Simulation summary

Crystal & Space group & Case & Theory & Remark & ω$_{max}$(Γ) [cm^-1] \\
\hline
Li$_{2}$MnN$_{2}$ & P-3m1 & uniaxial strain ε = +0.75% along [1-100] & PET-OMat-S (machine-learned potential) & without LO-TO splitting & 665 \\